Computed values

PBEsol predicts that the solute Mg on the (111) surface of Cu (Fm-3m) (unreconstructed, with the B step (close-packed, with a triangular microfacet), on the vicinal (332) surface with terraces 11.7 Å wide, one Mg per 7.6 Å of step, with Mg as an adatom on the terrace, in an hcp hollow) has a height above the unrelaxed terrace of 1.98 Å and a shortest Mg-Cu distance of 2.52 Å.